DFT results

According to r²SCAN, an O atom (neighbours Ga at 1.85 Å (which has 4 O), Ga at 1.87 Å (4 O), Zn at 2.07 Å (5 O); 2.59 Å from the defect) at interstitial H (charge -1; as H on metal; nearest metals Zn at 1.7 Å, Zn at 1.7 Å, Ga at 2.6 Å, Ga at 3.0 Å and Zn at 3.4 Å) in amorphous Ga-Zn-O with Ga:Zn = 1:1 (remark: not checked against measurements; a learned potential made the glass; the structure isn't a minimum in HSE06; usually not the lowest form at this charge; without the cell's charged background, about 0.2 eV higher per unit of positive charge; with the core hole its sign may differ) has an O 1s XPS binding energy shift (initial-state approximation) referenced to the mean of all O sites in the defect-free film of 0.07 eV and an initial-state O 1s core-level binding energy shift relative to the same atom in the defect-free structure of -0.39 eV.

At the r²SCAN ΔSCF on r²SCAN+rVV10 geometries level, a surface Al atom (bonded to 3 N and F; 1.8 Å below the adsorbate-free surface's top heavy atom) beside intact adsorbed InMe3 on AlN(0001), with three F for every four top Al atoms (coverage 1.00 per nm²) (remark: its lab check passed, but had no case like this; the slab has an unscreened polarization field; partly dissociated, with a bond stretched by over 18%; the slab's own field lowers the top's lines by roughly 0.55 eV against the substrate's; at best metastable, as a reacted form is lower; a bond of the surface opens) shows a ΔBE(Al 2p3/2) vs. the substrate peak of 0.88 eV and an initial-state component of the Al 2p3/2 binding energy shift with respect to the substrate line of 0.61 eV.

According to r²SCAN, an Al atom (bonded to 1 O at 1.85 Å and 6 Ti at 2.73 to 2.85 Å; bonded to the added O; 0.3 Å into the electrode from the electrode's outer plane) at interstitial O (1.2 Å outside the electrode's outer plane) in a stack of amorphous HfO2 between Ti3AlC(001) electrodes (remark: one small model of the interface; includes a wider rearrangement of the stack; the stack's own moments are left out) has a ground-state atoms-in-molecules (AIM) charge on Al of -0.38 e.

At the LC-ωPBE-D3(BJ)/SMD//B3LYP-D4 with no outer waters level, the half-reaction [WOCl2(OH)(H2O)2](aq) + H⁺(aq) + e⁻ ⇌ [WCl2(OH)2(H2O)2](aq) (remark: the same calculation in ωB97M-V/SMD missed its lab check; the method's mean absolute error on like measurements is 0.44 V) shows a standard potential E° vs. SHE of -0.39 V.

At the r²SCAN with HSE06 band edges level, Al-site Au in ordered Ga0.125Al0.875N in Cm (ordered alloy, Wyckoff position 2a, coordinated by 4 N at an average distance of 1.90 Å) shows a lowest stable charge state of -2 e.

At the DD-PBE0 on HSE06 geometries level, Sn-site Tc in rutile SnO2 in P42/mnm (charge +1, spin 1, about C2h symmetry, nucleus: Sn with 6 O at 2.05 to 2.13 Å, 3.74 Å from the atom with the most spin, mean of 2 alike) shows a spin-up minus spin-down electron count in the atom's Voronoi cell of 0.003 electrons.

At the r²SCAN+rVV10 level, rock salt GaN with Li on 8.33% of the cation sites and Zr on 16.7% of the cation sites (stress-free, one quasi-random Ga36Zr8Li4N48 cell) shows an average volume per cation of 19.98 Å3.

According to rev-vdW-DF2, the band of the bend of CH bonded to two C and Zr (the 2nd highest in wavenumber of 6 such; one mode per cell) at the reacting site after the step O-SiMe3* + ZrCp(NMe2)3 → O-Zr(C5H5)(NMe2)2* + SiMe3(NMe2) (earlier: SiMe3(NMe2) binds at O-H and loses NMe2 as HNMe2) on α-cristobalite SiO2(101) with a single-silanol density of 4.9 nm⁻² (cell area 1.6 nm²) (remark: not checked against measurements; the product may have lower forms) has a surface-normal component of the infrared intensity per cell of 0.0 km/mol.

According to optB86b-vdW, an antiparallel bilayer of H-WTe2 on ZrS2 sliding from AbC AcA to AbC BaB stacking (stacking notation starts at the bottom, capitals mark anions, common in-plane lattice imposed on the layers) (remark: not checked against measurements; rough, as the gap is nearly or fully closed; sensitive to the choice of valence shells) has an interlayer binding energy (in AbC AcA stacking) of 25.69 meV/Å², a sliding barrier (out of AbC AcA stacking) of 36.85 meV per unit cell, a sliding barrier per area (out of AbC AcA stacking) of 3.310 meV/Å², an energy barrier to interlayer sliding away from AbC BaB stacking of 2.46 meV per unit cell and a peak interlayer shear stress (out of AbC AcA stacking) of 604 MPa.

At the DD-PBE0 level, diffusion of the pair of substitutional Ge and a vacancy on Si sites along the Σ13 (510)[001] symmetric tilt grain boundary in diamond-cubic Si (charge 0) (remark: not checked against measurements) shows an E_m along [001] of 2.07 eV, an E_m along [1-50] of 2.27 eV, a minimum migration barrier over directions, relative to the bulk value of 1.50 eV and a migration barrier in the easiest direction minus the bulk's, plus the segregation energy of -0.03 eV.

According to r²SCAN+rVV10 on rev-vdW-DF2 geometries, an ordered monolayer of the phosphonic acid C8H19O3P (R-PO(OH)2 → RPO3H* + ½ H2, R = octyl) on pristine NiAl(110) (4.33 molecules/nm², 1 per cell) (remark: not checked against measurements) has a grafting energy per molecule from the vapour onto the ungrafted surface (favourable when negative) of -2.98 eV and a substrate workfunction (WF) before SAM deposition of 4.90 eV.

According to BEEF-vdW on rescaled rev-vdW-DF2 geometries, Al/Co-terminated CoAl(110) with F in a subsurface interstitial position (7 F adatoms per cell (10.3 nm⁻²), the most weakly bound one moved to its preferred site between 2.15 and 4.3 Å deep while the rest remain adsorbed) (remark: the same calculation in rev-vdW-DF2 missed its lab check on pure metals; reference state: magnetic, but relaxed without spin; reference state: metastable, as a structure with another adatom moved lies lower) has a ΔE relative to on-surface F of 4.03 eV.

According to RPBE//rev-vdW-DF2, Si2Cl6* dissociation to 2 SiCl3* on NiSi2(111) (Si-terminated) with a preadsorbed CO coverage of 5.2 nm⁻² (surface cell area 1.15 nm²) (remark: only an estimate, as no saddle converged; the reactant is unbound in this method, so this means little) has a reaction barrier measured from the adsorbed reactant of 1.79 eV.

At the RPBE//rev-vdW-DF2 level, the surface reaction CH2CHCH2* ⟶ CH2CHCH* + H* over Si-terminated MnP-type RhSi (011) (b < a < c) bearing 10.1 Si per nm² of precoverage (surface cell area 1.58 nm²) (remark: the surface itself rearranges; the search may have missed a lower arrangement of the layer) shows a transition-state energy relative to the separately adsorbed products of 1.96 eV and a transition-state energy relative to that on the clean surface, both referenced to the gas phase of 0.85 eV.

At the HISS + one-dimensional multiphonon theory with HSE06 coupling level, the O self-interstitial in ZnO (total magnetization (μB): 1 for q = +1, 0 for q = 0) (remark: other routes probably dominate; such values missed their lab check badly, and real capture can be far faster) shows a direct nonradiative multiphonon electron capture cross section at T = 300 K, initial charge state +1 of 5.1e-19 cm².

At the HSE06 ΔSCF on r²SCAN geometries level, a defect pair of Al-site Si and Al-site Si in AlAs (charge 0, atom: As with 1 Si at 2.34 Å and 2 Al at 2.46 Å, 2.3 Å from the defect) (remark: such values missed their lab check; one k-point can split like atoms by about 0.3 eV) shows an As 3d XPS chemical shift relative to the defect-free host of -0.27 eV.

At the HSE06 level, N on O's site with added H near the interface of amorphous SiO2 on amorphous InGaZnO4 (1.3 Å into the amorphous SiO2 from interface 1) (remark: one site in one model; the passivant doesn't stay bonded at the defect; this method missed its lab check) shows a (+1/0) charge transition level above the VBM of amorphous InGaZnO4 of 0.46 eV.

According to RPBE on rescaled r²SCAN geometries, an added nitrogen atom in amorphous TaC (one cell, deepest site, nearby atoms: Ta (2.09, 2.10, 2.21, 2.23, 2.45 Å), ZPE omitted) (remark: not checked against measurements; the glass itself settled at a site, which makes this unsure; a cell of the glass isn't fully settled; a most stable site has a host atom moved to another place, and a lower one may have been missed; a learned potential made the glass) has an E_sol (most stable site, per atom, vs. N2 gas) of -1.73 eV.

At the DD-PBE0 on HSE06 geometries level, Ti-site Ta in rutile (TiO2) (charge 0, spin 1/2, about C2v symmetry, nucleus: Ta with 6 O at 1.96 to 1.99 Å, part of the defect, 8.86 Å from the atom with the most spin) (remark: transition-metal guests' couplings missed their lab check; the defect's images may have set the spin's place; the isotropic part lacks core polarization) shows an A_dip(¹⁸¹Ta) (A∥ = A_iso + 2A_dip) of 0.08 MHz.

According to HSE06, Cd-site Ni in CdTe (remark: this method missed its lab check on levels) has a spectral width of the emission at T = 300 K (h⁺ capture, initial q = -1) of 0.22 eV.

According to PBEsol ΔSCF on r²SCAN+rVV10 geometries, a Si atom (bonded to O and 3 C) of intact adsorbed SiMe3(OH) on clean (111) surface of iridium (coverage = 0.98/nm2) (remark: its lab check passed, but had no case like this) has a Si 2p3/2 core-level binding energy relative to E_F (calibrated against one experimental peak) of 100.80 eV.

According to rev-vdW-DF2//r²SCAN+rVV10, the reaction La* + Cl* + HNMe2(g) → La(NMe2)* + HCl(g) at a top La atom (originally bonded to 8 Cl) on LaCl3 (10-10) (1.96 nm² surface cell) (remark: not checked against measurements) has a reaction energy of ligand uptake of 1.39 eV.

According to r²SCAN with a full core hole, an O atom (neighbours Zn at 2.04 Å (which has 5 O), In at 2.07 Å (4 O), In at 2.12 Å (5 O), Zn at 2.14 Å (5 O); 2.73 Å from the defect) at an O vacancy (charge 0; the missing O was bonded to 2 In and 1 Zn; nearest metals In at 1.7 Å, In at 2.2 Å, Zn at 2.4 Å, In at 3.0 Å and In at 3.1 Å) in non-crystalline In–Ga–Zn oxide with [In]:[Ga]:[Zn] = 2:1:3 (remark: such values missed their lab check; a learned potential made the glass) has an O K-edge XAS onset shift vs. the same atom in the defect-free structure of -0.55 eV and a ΔE_centroid (O K-edge XAS, relative to the same atom without the defect) of 0.03 eV.

At the RPBE on r²SCAN+rVV10 geometries level, a ferroelectric Pca2_1 Hf0.5Zr0.5O2(001) film sandwiched between Mo(110) electrodes under short-circuit conditions (t = 8 cation planes, ordered alloy, bcc Mo lattice-matched to the film by strain, abrupt single-domain model, P counted from cubic fluorite and pointing bottom to top, interstitial H between planes 1 and 2 (cation planes, from the bottom), one per 79 Å² of interface, uncharged cell) (remark: not checked against measurements) shows an uncorrected formation energy of the extra H referenced to H2 at 0 K of 1.21 eV.